PBEsol+SOC predicts that orthorhombic Co4AlInGaGe [Pmm2, no. 25] has a net magnetic moment μ of 0.22 μB per atom.

HSE predicts that orthorhombic CaCoAuGe2 [F222, no. 22] has a net magnetic moment μ of 0.40 μB per atom.

Experimentally, unstrained TiCo2Al (L2_1, Fm-3m) has a saturation moment per atom of 0.177 μB. vdW-DF-cx gives Heusler TiCo2Al (+2% uniaxial strain along [110], other dimensions held) a net magnetic moment μ of 0.24 μB per atom.

GGA-PBEsol predicts that tetragonal K2MnI5Br [I4mm, no. 107] has a net magnetic moment μ of 0.34 μB per atom.